We ran LAK on r2SCAN geometries on an O atom (bonded to 1 In and 2 Ga; 3.20 Å from the defect) at interstitial H (charge -1; as a hydroxyl; nearest metals Ga at 2.4 Å, Ga at 2.7 Å, In at 2.8 Å, In at 3.0 Å and Ga at 3.1 Å) in a-InGaZnO (In:Ga:Zn = 1:4:1) (remark: such values missed their lab check; a learned potential made the glass; metals trap two of the electrons, and in HSE06 such forms are almost never as stable as charge +1) and found that its ¹⁷O quadrupolar coupling constant C_Q is 4.52 MHz.

When an O atom (bonded to 3 In and 1 Zn; 3.00 Å from the defect) at an O vacancy holding two H (charge 0; as two H on metals; the missing O was bonded to 1 In and 3 Zn; nearest metals Zn at 1.8 Å, In at 1.8 Å, Zn at 2.2 Å, Zn at 2.7 Å and In at 3.2 Å) in amorphous ternary oxide containing indium and zinc in a mole ratio of 1 to 2 is calculated with LAK on r2SCAN geometries (remark: such values missed their lab check; a learned potential made the glass), the ¹⁷O quadrupolar coupling constant C_Q is 1.83 MHz.